HfRu2Be in Fm-3m, no. 225 was studied in r²SCAN, where its D_calc equals 11.54 g/cc, its ΔE vs. competing phases equals 260 meV/atom and its N(EF) equals 0.93 per eV per atom.
Within r2SCAN+rVV10, Cs2Sn2BrCl5 in P2_1/c, no. 14 (gap: HSE06, wavelength: 589, thickness: 500) is found to have a theoretical EP at the smallest direct gap of 3.58 eV.